Simulation summary

Formula, Symmetry, System, Method, Remark, Result
amorphous In-Ga-Zn oxide (In:Ga:Zn = 2:1:2), -, "O atom (bonded to 2 In, 1 Ga and 1 Zn; 3.48 Å from the defect) at an O vacancy holding one H (charge -1; as H on metal; the missing O was bonded to 3 In and 1 Zn; nearest metals In at 1.8 Å, In at 2.2 Å, Zn at 2.2 Å, In at 2.3 Å and Zn at 3.7 Å)", r2SCAN meta-GGA, "such values missed their lab check; a learned potential made the glass; it may ionize in a larger cell; metals trap two of the electrons, and in HSE06 such forms are almost never as stable as charge +1", nuclear quadrupole coupling constant C_Q of ¹⁷O -3.71 MHz; quadrupolar asymmetry 0.85
"vacancy-compensated La-doped Hf0.5Zr0.5O2 in the antipolar Pbca structure, 12.5% La on cation sites, 3.12% V_O on O sites", -, "in-plane lattice fixed to the polar phase's (001) plane at +2% biaxial strain, most stable orientation of this phase, one Hf14Zr14La4O62 special quasirandom structure", r2SCAN+rVV10, -, "average effective coordination number of La 7.0; d_mean(La), bond length 2.439 Å; average effective coordination number of Hf 6.5; d_mean(Hf), bond length 2.139 Å; average effective coordination number of Zr 6.4; d_mean(Zr), bond length 2.150 Å"
amorphous InGaO_x (In/Ga = 1/5), -, "O atom (neighbours Ga at 1.86 Å (which has 5 O), Ga at 1.89 Å (5 O), Ga at 1.91 Å (4 O)), undefected host, quenched structure no. 6", r2SCAN meta-GGA, not checked against measurements; a learned potential made the glass, initial-state contribution to the O 1s binding energy shift from the average over O atoms in the defect-free film 0.40 eV
2H-WSe2 (P63/mmc) with O on 6.25% of the Se sites (2.0×10²¹ cm⁻³), -, "bulk layered crystal, periodic array of neutral dopants, at the undoped r2SCAN+rVV10 lattice, no spin-orbit coupling", r2SCAN on r2SCAN+rVV10 geometries, not checked against measurements, change in energy on doping of the fourth-lowest level of the split conduction band edge 0.271 eV; percentage spectral weight of the fourth-lowest split CBM level 19 %
Ge-I, -, "P on a lattice site next to P on a lattice site, overall spin moment 0 μB when the defect charge is +2, 1 μB when it is +1", DD-r2SCAN, the pair isn't bound at some charges, ΔQ (+2/+1) 3.61 amu^½ Å; maximum ionic displacement between the +2 and +1 charge states 0.21 Å
β-Ga2O3, -, "O interstitial next to an In-for-Ga substitution, charge -1, spin 1/2, on the Ga site with 6 O at a mean 2.00 Å, about C1 symmetry, nucleus: In with 7 O at 2.10 to 2.29 Å, part of the defect, 2.29 Å from the atom with the most spin", r2SCAN on HSE06 geometries, this charge is never the stable one, ¹¹⁵In nuclear quadrupole coupling constant 125 MHz; local spin population from Voronoi analysis -0.006 electrons
Ta2AlC, "P63/mmc, no. 194", "vacancy-assisted Fe migration, substitutional on the Al site, paired with V_Al", PBEsol on r2SCAN geometries, not checked against measurements, solute–vacancy binding enthalpy at 0 K (positive when the pair is bound) -0.10 eV
the reaction CH3CH2OH* → CH2CH2OH* + H* on Ir(111) precovered with 1.9 (MeCp) per nm², -, 1.61 nm² cell, RPBE//rev-vdW-DF2, not checked against measurements, ΔE of reaction with adsorbates at infinite separation 0.23 eV
Zn_4 on clean β-Mo2N(001), -, lowest-energy 3D or upright configuration, DFT (PBEsol), "the heaped form may be barely stable, or a saddle", "shortest intracluster Zn–Zn distance 2.46 Å; nearest-neighbour distance to surface N 2.12 Å; net atomic charge summed over the cluster, Bader method 0.08 e; Hirshfeld-partitioned net spin moment on the supported cluster 0.0 μB; adhesion energy relative to the free cluster frozen in its supported geometry (positive = bound) 4.19 eV"
gas-phase abstraction MoH2(EtCp)2 + NH2 → MoH(EtCp)2 + NH3, -, -, ωB97X-D3(BJ), -, length of the reacting Mo–H bond in the first reactant 1.67 Å; MBO of the reacting Mo–H bond in reactant 1 0.84; Hirshfeld charge of Mo in the first reactant 0.35 e
amorphous indium gallium zinc oxide with an atomic ratio of In:Ga:Zn = 3:1:1, -, "O atom (bonded to 3 In and 1 Zn at 1.93 to 2.26 Å), undefected host, quenched structure no. 5", r2SCAN meta-GGA, "such values missed their lab check; a learned potential made the glass; the sign means little, as η is near 1", nuclear quadrupole coupling constant C_Q of ¹⁷O -2.60 MHz; quadrupolar asymmetry 0.98
(101)-oriented alpha-cristobalite SiO2 with 4.9 Q3 Si-OH surface sites per nm², -, "band of the bend of OH bonded to Hf and Si (one mode per cell) at the reacting site before the step O-HfI3* + NH3 → O-HfI2(NH2)* + HI (earlier: HfI4 binds at O-H and loses I as HI), 1.6 nm² per periodic cell", DFT (PBEsol), such values missed their lab check in r2SCAN+rVV10, harmonic vibrational wavenumber ν̃ 1166 cm^-1
amorphous In-Ga-Zn oxide (In:Ga:Zn = 2:1:3), -, "O atom (of a hydroxyl; neighbours Zn at 2.05 Å (which has 4 O), In at 2.20 Å (6 O), In at 2.50 Å (6 O); H at 0.970 Å; 0.97 Å from the defect) at interstitial H (charge +1; as a hydroxyl; nearest metals Zn at 2.4 Å, In at 2.5 Å, Zn at 2.7 Å, In at 2.7 Å and Ga at 3.0 Å), 1 eV broadening, energy scale calibrated to ZnO's measured peak", r2SCAN with a full core hole, such values missed their lab check; a learned potential made the glass; includes a lasting rearrangement of the glass, O K-edge onset energy (σ = 0.25 Mb) 533.26 eV; center of mass of the O K-edge XAS spectrum between 528 and 548 eV 539.05 eV; O K-edge NEXAFS peak position (1st of 2) 535.4 eV; energy of the 2nd of 2 peaks in the O K-edge XANES 539.5 eV
amorphous GaZnO_x (Ga/Zn = 1/2), -, "O atom (bonded to 3 Zn at 1.84 to 1.87 Å), undefected host, quenched structure no. 3", r2SCAN meta-GGA, such values missed their lab check; a learned potential made the glass, nuclear quadrupole coupling constant C_Q of ¹⁷O 4.87 MHz; quadrupolar asymmetry 0.29
amorphous In-Ga-Zn oxide (In:Ga:Zn = 1:3:6), -, "O atom (bonded to 1 Ga and 3 Zn; 3.89 Å from the defect) at an O vacancy with one H 2.5 Å away (charge -1; as H on metal; the missing O was bonded to 1 Ga and 2 Zn; the metals nearest to the vacant site are Zn at 1.3 Å, Ga at 1.7 Å, Ga at 2.8 Å, Zn at 2.9 Å and Zn at 3.4 Å)", r2SCAN meta-GGA, "such values missed their lab check; a learned potential made the glass; metals trap two of the electrons, and in HSE06 such forms are almost never as stable as charge +1", nuclear quadrupole coupling constant C_Q of ¹⁷O 3.14 MHz; quadrupolar asymmetry 0.55
"amorphous Si2N2O with 1.7 NH2, 3.4 OH and 3.4 NH per nm²", -, "surface Si atom (bonded to 2 O and N, and to O of the adsorbate; 1.8 Å below the adsorbate-free surface's top heavy atom) beside the adsorbed product of the step NH2* + H2O2 → OOH* + NH3, coverage 0.85 per nm²", r2SCAN+rVV10, "one small patch, and a learned potential made the glass; the surface is metastable, as it has a lower form; the product may have lower forms", Si–O bond length 1.63 Å; Si–N bond length 1.69 Å; Si–O bond length to the adsorbate 1.66 Å
TiSi, "Pnma, no. 62", "Mo-for-Si substitution, rich limits from the elemental reference phases or the onset of spontaneous vacancy formation, neglecting secondary compound phases", RPBE on r2SCAN geometries, not checked against measurements, heat of solution of bulk molybdenum at the Ti-rich limit 1.25 eV; heat of solution of bulk molybdenum at the Si-rich limit 2.72 eV
substitutional Pd at the Ta site 1.2 Å below the Si-terminated TaSi2(10-12) surface, -, -, RPBE on rescaled rev-vdW-DF2 geometries, the same calculation in rev-vdW-DF2 missed its lab check on pure metals, "substitutional formation energy E_form (Pd supplied by solid palladium, Ta removed to solid tantalum) 0.46 eV; E_seg (vs. equivalent site 4.2 Å deep, negative when this site is preferred) -1.35 eV"
Al(hfac)I adsorbed on Al/Cu-terminated θ-CuAl2(101), -, hfac: hexafluoroacetylacetonate, rev-vdW-DF2, -, shortest Al–Cu bond length between adsorbate and surface 2.37 Å; shortest Al(adsorbate)–Al(surface) bond length 2.92 Å; shortest O–Al bond length between adsorbate and surface 1.98 Å; shortest C–Al bond length between adsorbate and surface 2.14 Å; aluminum–iodine bond length in the adsorbate 2.50 Å; d_max(Al-O) within the adsorbate 1.87 Å
"a 5-atom Cu cluster on Si0.5Ge0.5(100)-(2×1), with one H on each dimer atom", -, -, r2SCAN+rVV10, "this method missed its lab check; reactions weren't searched for, so a lower one may exist", energy of the surface-bond-breaking configuration relative to the lowest-energy intact configuration -1.91 eV
amorphous In2O3, -, "O atom (neighbours In at 2.06 Å (which has 5 O), In at 2.07 Å (5 O), In at 2.07 Å (6 O); 2.51 Å from the defect) at an O vacancy (charge 0; the missing O was bonded to 4 In; nearest metals In at 1.9 Å, In at 2.0 Å, In at 2.4 Å, In at 2.5 Å and In at 3.6 Å)", r2SCAN ΔSCF, not checked against measurements; a learned potential made the glass; it may ionize in a larger cell, "E_B(O 1s) − ⟨E_B(O 1s, defect-free film)⟩ -0.07 eV"
"ZrO2:Er (Pca2₁, 6.25% cation-site substitution, 1.56% of O sites vacant for charge balance)", -, "(001) film with ε_xx = ε_yy = -2% in the film plane, one Zr30Er2O63 SQS supercell, all polar units switched together via the tetragonal phase", r2SCAN+rVV10, this method missed its lab check; real films switch at far lower fields, "ideal coercive field from the steepest point of the switching energy profile, forward 7.8 MV/cm; ideal coercive field from the steepest point of the switching energy profile, backward 7.2 MV/cm"
bond scission in Ta(CH3OH)(CH3O)2N* to give Ta(CH3O)2N* and CH3OH* on the N-terminated ε-TaN(10-11) slab, -, -, harmonic transition-state theory on rev-vdW-DF2, "this method missed its lab check on barriers; the barrier may be too low, as DFT didn't follow the whole path", "log10(k_f/s⁻¹) at 200 °C 10.3; log10(k_f/s⁻¹) at 300 °C 10.8; log10(k_f/s⁻¹) at 400 °C 11.2; log10 k_b (s⁻¹ per site, unit coverages) at 300 °C 5.4"
tetragonal (P42/nmc) ZrO2 with Mg on 6.25% of the cation sites and W on 6.25% of the cation sites, -, "stress-free, one quasi-random Zr28Mg2W2O64 cell", r2SCAN+rVV10, "not checked against measurements; the tetragonal cell is distorted, and is tetragonal only on average", shortest axis of the pseudocubic unit cell 5.071 Å; median of the three pseudocubic lattice parameters 5.079 Å; longest edge of the pseudocubic cell 5.248 Å
an O vacancy with added S near the interface of amorphous HfO2 on amorphous In2O3, -, 0.6 Å into the amorphous In2O3 from interface 1, HISS, one site in one model; shallow levels aren't counted; the passivant doesn't stay bonded at the defect; includes a wider rearrangement of the stack; a more oxidized form may be more stable, equilibrium trap charge state with E_F at E_v of a-In2O3 6 e
the gas-phase silylation TaH3Cp2 + Si2H6 → TaH2(SiH3)Cp2 + SiH4, -, -, PW6B95-D3(BJ)//ωB97X-D3(BJ), not checked against measurements, heat of reaction ΔH at 298 K -45.0 kJ mol⁻¹
bare Ta(110), -, "Cl atom (bonded to Si, and to 3 Ta of the surface) of intact adsorbed SiMe3Cl, coverage 0.81 per nm²", r2SCAN on r2SCAN+rVV10 geometries, "at best metastable, as a reacted form is lower", "Bader charge on Cl in the ground state -0.90 e; Bader charge of Cl with the core hole (hole charge included) -0.36 e; screening electrons gained by the adsorbate with the core hole (Bader count, which overstates charge transfer) 0.51"
InGaZnO4, P2/m, "interstitial F next to interstitial F, with its cations ordered, net spin 0 μB at charge 0 and 1 μB at charge -1, in a metastable form at charge 0", HSE06 hybrid DFT, it has rearranged away from the named sites; one charge is never the lowest (negative U), trap level E_t − E_v (0/-) 1.51 eV; trap depth E_c − E_t (0/-) 1.51 eV
"gas-to-solid reaction forming one MoSi2(s) from Mo(PF3)6(g) and 2 SiH3CH3(g), with 6 PF3(g), 2 H2(g) and 2 CH4(g) as by-products", -, -, optB88-vdW//rev-vdW-DF2, "this method missed its lab check, putting depositions too far uphill", "free energy of reaction, ΔG_r, at 200 °C and a partial pressure of 1 bar for each gas -3.96 eV; free energy of reaction, ΔG_r, at 300 °C and a partial pressure of 1 bar for each gas -4.96 eV; free energy of reaction, ΔG_r, at 400 °C and a partial pressure of 1 bar for each gas -5.96 eV"
ML GeS (structure type: SnS), -, "at +1% biaxial strain, in a form that is relaxed from a start with the two planes slid opposite ways, and the metals close together between the chalcogens, on the polar form's lattice", r2SCAN+rVV10, not checked against measurements, E_tot w.r.t. the polar form 45.23 meV per 4-atom cell
alpha-quartz GeO2, "P3121, no. 152", "Y-for-Ge substitution next to a P-for-Ge substitution, charge +1, spin 1/2, about C1 symmetry, nucleus: Ge with 4 O at 1.73 to 1.81 Å, 1.81 Å from the atom with the most spin", HSE06 hybrid DFT, "a lower, rearranged state exists; the isotropic part lacks core polarization", germanium-73 hyperfine tensor eigenvalue closest to zero 19.5 MHz; ⁷³Ge A-tensor principal component (second largest in magnitude) 19.6 MHz; germanium-73 hyperfine interaction along the principal axis of strongest coupling 20.9 MHz
amorphous indium gallium zinc oxide with an atomic ratio of In:Ga:Zn = 1:1:2, -, "O atom (bonded to 3 In; 3.46 Å from the defect) at interstitial H (charge -1; as H on metal; nearest metals Zn at 1.6 Å, In at 1.9 Å, Ga at 2.5 Å, Ga at 3.0 Å and Ga at 3.4 Å)", HSE06 on r2SCAN geometries, such values missed their lab check; a learned potential made the glass; usually not the lowest form at this charge; includes a lasting rearrangement of the glass, nuclear quadrupole coupling constant C_Q of ¹⁷O 5.49 MHz